Calculated properties

We ran RPBE on AgRu (P6̄m2, no. 187) and found that its electronic DOS in a window of about ±0.2 eV centered on the Fermi energy is 1.023 states/eV per atom, its spin polarisation in the vicinity of the Fermi level is -0.31 % and its largest local magnetic moment (spin contribution) is 1.166 μ_B.

We ran rev-vdW-DF2 on C₃GeSi₄ (P3m1, no. 156) and found that its electronic DOS in a window of about ±0.2 eV centered on the Fermi energy is 0.222 states/eV per atom.

We ran PBEsol on N₂NbTi (P4/mmm, no. 123) and found that its electronic DOS in a window of about ±0.2 eV centered on the Fermi energy is 0.465 states/eV per atom and its ⟨v_F⟩ is 7.817 10⁵ m/s.

When ClFe₂P (P4mm, no. 99) (ε_[110] = +1%, uniaxial) is calculated with LDA, the electronic DOS in a window of about ±0.2 eV centered on the Fermi energy is 0.759 states/eV per atom, the ⟨v_F⟩ is 2.287 10⁵ m/s, the spin polarisation in the vicinity of the Fermi level is -28.11 % and the largest local magnetic moment (spin contribution) is 2.010 μ_B.

We ran SCAN on NbSi4C5 (P3m1) and found that its electronic DOS in a window of about ±0.2 eV centered on the Fermi energy is 0.221 states/eV per atom.

We ran r2SCAN+rVV10 on Ge₃Pb (P4̄m2, no. 115) (at the lattice parameters of SnGe₃) and found that its electronic DOS in a window of about ±0.2 eV centered on the Fermi energy is 0.079 states/eV per atom.

When L12 AlZr₃ is calculated with AM05, the electronic DOS in a window of about ±0.2 eV centered on the Fermi energy is 0.692 states/eV per atom.

We ran PBE on IrPt3GeSi3 (Pm) and found that its electronic DOS in a window of about ±0.2 eV centered on the Fermi energy is 0.259 states/eV per atom.